Pb2FeNbO6 (space group Fm-3m), spins ferromagnetic
functional: PBEsol
net magnetization: 0.10 μB/atom

MnCoS (space group F4̄3m), under an applied pressure of 6 GPa
functional: PBEsol
net magnetization: 1.33 μB/atom

Eu₂CdZn (space group P4/mmm), under an applied pressure of 2 GPa
functional: LDA (VWN)
net magnetization: 3.49 μB/atom

Sr₂TiRuO₆ (space group I4/m), at the lattice parameters of Sr₂HfRuO₆
functional: HSE06
net magnetization: 0.20 μB/atom